Computed values

## TaGe2, (0001)-oriented slab, ~11 Å thick, outermost Ge replaced by Si
PBE results
work function: 4.47 eV

## Cu3Sn [P63/mmc], Sb substituting for Sn, 1 in 6
PET-OMat-S (machine-learned potential) results
substitution energy: 0.26 eV

## MnP-type PtGe [Pnma], (100) surface, 11.5 Å film
rev-vdW-DF2 results
work function: 5.00 eV

## orthorhombic Ni4As3Bi [#44], (100) surface, 9.2 Å thick
PBEsol results
work function: 4.71 eV